First-principles data

RPBE on r²SCAN geometries run on TiC [Fm-3m], Cu impurity, rich limits set by the pure elements or spontaneous vacancies, ignoring other compounds (remark: not checked against measurements) finished: activation energy for interstitial diffusion at equilibrium under Ti-rich conditions, referenced to the most stable site = 4.71 eV, activation energy for interstitial diffusion at equilibrium under C-rich conditions, referenced to the most stable site = 4.21 eV